Computed values

Crystal & Space group & Functional & Maximum local spin moment [μ_B] \\
\hline
K$_{2}$TlCrF$_{6}$ & Fm-3m & PBEsol & 2.389 \\